Computed values

DD-RSH-CAM predicts that Bi substituting for Hf in o-HfO2 in Pca21 has a distance from the Bi atom to its nearest neighbour, O (charge +1) of 2.03 Å, a displacement of the Bi atom from the lattice site (charge +1) of 0.04 Å, a distance from the Bi atom to its nearest neighbour, O (charge -1) of 2.17 Å and a displacement of the Bi atom from the lattice site (charge -1) of 0.10 Å. rev-vdW-DF2 predicts that the reaction SiH3OC(CH3)(CHC(CH3)(O))* → SiH2OC(CH3)(CHC(CH3)(O))* + H* on Co/Si-terminated CoSi(100) (remark: this method missed its lab check; it probably has a faster way to split) has an energy of the transition state relative to the gas-phase reactant of -2.72 eV. r2SCAN+rVV10 predicts that a C atom (bonded to 3 H and O) of intact adsorbed MeOH on bare cubic TaN(100), distorted (coverage 0.65 per nm²) (remark: the thin slab distorts; the surface is metastable, as it has a lower form) has a bond length C-H of 1.09 Å, a bond length C-O of 1.44 Å and a height above the adsorbate-free surface's top heavy atom of 2.4 Å. RPBE//rev-vdW-DF2 gives the reaction Co(tmeda)Cl2(g) + 16/3 SiH2I2(g) → CoSi2(s) + tmeda(g) + 8/3 SiI4(g) + 2/3 SiHCl3(g) + 5 H2(g) (tmeda: tetramethylethylenediamine) (remark: this method missed its lab check, putting depositions too far uphill) an electronic reaction energy of -1.84 eV, a reaction free energy with each gas at 1 bar (200 °C) of -3.10 eV, a reaction free energy with each gas at 1 bar (300 °C) of -3.31 eV and a reaction free energy with each gas at 1 bar (400 °C) of -3.53 eV. RPBE//r2SCAN+rVV10 gives the etch step (*Si)GeCl3 + H(g) → *Si• + GeHCl3(g) (H• breaking the last Ge-Si back bond, from the Ge side) on Si(111) with a full layer of H, one on each top Si atom (1.15 nm² cell) (remark: r2SCAN+rVV10 missed its lab check on barriers; its electronic state is in doubt; semilocal DFT tends to lower or remove radicals' barriers; the saddle covers only a later part of the step; the saddle covers only part of the step) a reverse barrier (from the adsorbed products) of 0.98 eV. RPBE//rev-vdW-DF2 gives SiH2F2 on the Si/Ti-terminated C54 TiSi2(131) surface (a < b < c setting) (remark: the same calculation in rev-vdW-DF2 missed its lab check on binding energies; some starts fell apart, so it may be short-lived) a harmonic free energy of adsorption at 10 Pa (200 °C) of 0.68 eV, a harmonic free energy of adsorption at 10 Pa (300 °C) of 0.93 eV and a harmonic free energy of adsorption at 10 Pa (400 °C) of 1.18 eV. PBEsol predicts that PtCu3 in Pm-3m (remark: not checked against measurements) has a Fermi surface area summed over both spins of 35.4 Å⁻², a mean Fermi velocity of 7.73 ×10⁵ m/s and a density of states at the Fermi level of 0.449 states/(eV atom). ωB97X-D3(BJ) gives gaseous AlH2(NEtMe)⁻ (doublet, anion of: (ethylmethylamido)dihydridoaluminium) (remark: the ion is at best metastable) a Al-H distance (center to ligand) of 1.635 Å, a Al-N distance of 1.856 Å, a H-Al-H angle of 115 degrees and a H-Al-N angle of 108 degrees. r2SCAN predicts that an In atom (with a share of the trapped electrons; neighbours O at 2.10, 2.13 and 2.23 Å; nearest metal Zn at 2.61 Å; 4.19 Å from the defect) at an O vacancy holding one H (charge -1; as H on metal; the missing O was bonded to 3 In and 1 Zn; nearest metals In at 2.2 Å, In at 2.2 Å, Zn at 2.3 Å, In at 2.3 Å and Ga at 3.2 Å) in amorphous InGaZnO_x (In/Ga/Zn molar ratio 4/2/3) (remark: not checked against measurements; a learned potential made the glass; it may ionize in a larger cell; metals trap two of the electrons, and in HSE06 such forms are almost never as stable as charge +1; without the cell's charged background, about 0.2 eV higher per unit of positive charge; with the core hole its sign may differ) has an initial-state In 1s binding-energy shift (relative to its element's mean in the defect-free film) of -0.20 eV and an initial-state In 1s binding-energy shift (relative to the same atom without the defect) of 0.02 eV. rev-vdW-DF2 gives CH2NH* → CHNH* + H* on Rh(111) (remark: not checked against measurements) a reaction energy (each species adsorbed separately) of -0.25 eV. PBEsol gives Pt3Ga in I4/mcm (r2SCAN structure) (remark: the lattice has imaginary phonons at 295 K in one or more functionals) a mean Fermi velocity of 4.09 ×10⁵ m/s. DD-r2SCAN gives O substituting for P complexed with O substituting for P in InP (in its lowest form at each charge) a relaxation volume (charge 0) of -35.4 Å³, a slope of the formation energy with tensile biaxial strain in the (001) plane (charge 0, minimum over orientations) of 127 meV/%, a slope of the formation energy with tensile biaxial strain in the (001) plane (charge 0, maximum over orientations) of 151 meV/%, a slope of the formation energy with tensile strain under uniaxial stress along [110] (charge 0, minimum over orientations) of 3 meV/% and a slope of the formation energy with tensile strain under uniaxial stress along [110] (charge 0, maximum over orientations) of 123 meV/%. r2SCAN+rVV10//rev-vdW-DF2 gives Mo(PF3)2(ads) → Mo(PF3)(ads) + PF3(ads) on Si-terminated t-MoSi2(112) (remark: this method puts whole depositions too far uphill) a reaction energy (each species adsorbed separately) of 1.39 eV. r2SCAN on r2SCAN+rVV10 geometries predicts that a (001)-cut slab of alpha-PbO2-type SnO2 (Pbcn) with 5 cationic layers and vacuum on both sides (indexed on a 4.7 × 5.7 × 5.2 Å cell, bare) (remark: not checked against measurements) has a surface energy (mean of both faces) of 1.7 J/m2, an energy relative to the bulk rutile (P42/mnm) phase of 613.8 meV per cation, an energy of the crystal that it was cut from relative to the bulk rutile (P42/mnm) phase of 50.4 meV per cation and a magnitude of the difference between its faces' vacuum levels of 0.00 eV. rev-vdW-DF2 with spin-orbit coupling predicts that a bilayer of WSSe (Se-W-S from the bottom) on WSSe (S-W-Se from the bottom) in AbA CbC stacking (sites lettered from the bottom, anions in capitals) (remark: not checked against measurements) has a valence band maximum relative to the vacuum above (at K) of -5.793 eV, a share of the valence band maximum on layer 1 from the bottom of 50 %, a share of the valence band maximum on layer 2 from the bottom of 50 %, a conduction band minimum relative to the vacuum above (at 0.55 of the way from Γ to K) of -4.474 eV, a share of the conduction band minimum on layer 1 from the bottom of 50 % and a share of the conduction band minimum on layer 2 from the bottom of 50 %. r2SCAN gives an O atom (bonded to 1 In and 2 Ga; 3.90 Å from the defect) at an O vacancy (charge +2; the missing O was bonded to 1 In and 1 Ga; nearest metals In at 2.4 Å, Ga at 2.5 Å, In at 3.0 Å, Ga at 3.3 Å and Zn at 3.3 Å) in a-InGaZnO4 at a low density of 4.75 g/cm³ (remark: such values missed their lab check; a learned potential made the glass; includes a lasting rearrangement of the glass) a quadrupole coupling C_Q of ¹⁷O of 5.44 MHz and a field-gradient asymmetry η of 0.34.